DFT results

When non-polar orthorhombic HfO₂ (space group Pbcn) doped with 12.5 cat.% Ti (on a (001) polar-phase template at -2% epitaxial strain, in its own energetically favored orientation, one Hf₂₈Ti₄O₆₄ quasirandom configuration) is calculated with DFT-PBEsol (remark: not checked against measurements), the energy relative to the polar Pca21 film is -9.5 meV per formula unit.

We ran HSE06 on r2SCAN+rVV10 geometries on polar orthorhombic (Pca21) HfO₂ with In on 6.25% of the cation sites and compensating vacancies on 1.56% of the O sites (on a (001) polar-phase template at -2% epitaxial strain, in its own energetically favored orientation, one Hf₃₀In₂O₆₃ quasirandom configuration) (remark: not checked against measurements) and found that its energy relative to the polar Pca21 film is -34.6 meV per formula unit.

We ran DFT (LDA) on polar orthorhombic (Pca21) ZrO₂ with Lu on 6.25% of the cation sites and compensating vacancies on 1.56% of the O sites (on a (111) polar-phase template at 0% epitaxial strain, in its own energetically favored orientation, one Zr₃₀Lu₂O₆₃ quasirandom configuration) (remark: not checked against measurements) and found that its energy relative to the polar Pca21 film is 0.0 meV per formula unit.

When Ce-doped monoclinic HfO₂ (P21/c) with 12.5% of cation sites substituted (on a (001) polar-phase template at 0% epitaxial strain, in its own energetically favored orientation, one Hf₂₈Ce₄O₆₄ quasirandom configuration) is calculated with HSE06 on r2SCAN+rVV10 geometries (remark: not checked against measurements), the energy relative to the polar Pca21 film is -30.4 meV per formula unit.

We ran DFT-r2SCAN on tetragonal (P42/nmc) Hf0.5Zr0.5O2 with Gd on 12.5% of the cation sites and compensating vacancies on 3.12% of the O sites (clamped to the polar phase's (111) plane at -2% biaxial strain, in its own lowest orientation, one quasi-random Hf14Zr14Gd4O62 cell) (remark: the same calculation in r2SCAN+rVV10 missed its lab check; the tetragonal cell is distorted, and is tetragonal only on average; nearer to cubic than to tetragonal) and found that its energy relative to the polar Pca21 film is -30.9 meV per formula unit.

We ran DFT-r2SCAN on polar orthorhombic (Pca21) Hf₀.₅Zr₀.₅O₂ with Ba on 3.12% of the cation sites and compensating vacancies on 1.56% of the O sites (on a (111) polar-phase template at +1% epitaxial strain, in its own energetically favored orientation, one Zr₁₆Hf₁₅BaO₆₃ quasirandom configuration) (remark: not checked against measurements) and found that its energy relative to the polar Pca21 film is 0.0 meV per formula unit.

When t-phase Hf₀.₅Zr₀.₅O₂ (P42/nmc) with 6.25% Sr (cation-site basis) and 3.12% compensating O vacancies (O-site basis) (on a (111) polar-phase template at 0% epitaxial strain, in its own energetically favored orientation, one Hf₁₅Zr₁₅Sr₂O₆₂ quasirandom configuration) is calculated with HSE06 on r2SCAN+rVV10 geometries (remark: the same calculation in r2SCAN+rVV10 missed its lab check; the tetragonal cell is distorted, and is tetragonal only on average), the energy relative to the polar Pca21 film is -19.0 meV per formula unit.

We ran DFT-PBEsol on tetragonal (P42/nmc) HfO2 with Sc on 12.5% of the cation sites and compensating vacancies on 3.12% of the O sites (clamped to the polar phase's (111) plane at +2% biaxial strain, in its own lowest orientation, one quasi-random Hf28Sc4O62 cell) (remark: the same calculation in r2SCAN+rVV10 missed its lab check; the tetragonal cell is distorted, and is tetragonal only on average) and found that its energy relative to the polar Pca21 film is -8.3 meV per formula unit.

We ran DFT-PBEsol on polar orthorhombic (Pca21) ZrO₂ (in-plane cell vectors of the polar phase's (101) plane scaled by -3% biaxial strain, own orientation of lowest energy) (remark: not checked against measurements) and found that its energy relative to the polar Pca21 film is 0.0 meV per formula unit.

When polar orthorhombic (Pca21) HfO₂ with Sr on 6.25% of the cation sites and compensating vacancies on 3.12% of the O sites (on a (001) polar-phase template at 0% epitaxial strain, in its own energetically favored orientation, one Hf₃₀Sr₂O₆₂ quasirandom configuration) is calculated with DFT-r2SCAN (remark: not checked against measurements), the energy relative to the polar Pca21 film is 0.0 meV per formula unit.

We ran HSE06 on r2SCAN+rVV10 geometries on polar orthorhombic (Pca21) ZrO₂ with Ba on 6.25% of the cation sites and compensating vacancies on 3.12% of the O sites (on a (001) polar-phase template at -2% epitaxial strain, in its own energetically favored orientation, one Zr₃₀Ba₂O₆₂ quasirandom configuration) (remark: not checked against measurements) and found that its energy relative to the polar Pca21 film is -20.9 meV per formula unit.

We ran HSE06 on r2SCAN+rVV10 geometries on tetragonal (P42/nmc) ZrO2 with La on 6.25% of the cation sites and compensating vacancies on 1.56% of the O sites (clamped to the polar phase's (111) plane at -3% biaxial strain, in its own lowest orientation, one quasi-random Zr30La2O63 cell) (remark: the same calculation in r2SCAN+rVV10 missed its lab check; the tetragonal cell is distorted, and is tetragonal only on average) and found that its energy relative to the polar Pca21 film is -65.2 meV per formula unit.